Computed values

α-quartz SiO2 (P3221), interstitial Si, net spin 0 μB at charge +4 and 1 μB at charge +3, in a metastable form at charge +3 | r2SCAN meta-GGA (remark: one charge is never the lowest (negative U); an unsure charge correction; one vibration describes it poorly; from an extrapolated curve; such values missed their lab check) | Huang–Rhys factor in charge state +3, starting from the geometry of charge state +4 120
monoclinic HfO2 (P21/c), Li on Hf's site, net spin 0 μB at charge -1 and 1 μB at charge -2, in a metastable form at charge -2 | DD-r2SCAN (remark: one charge is never the lowest (negative U); one vibration describes it poorly; from an extrapolated curve; such values missed their lab check) | Huang–Rhys factor in charge state -1, starting from the geometry of charge state -2 33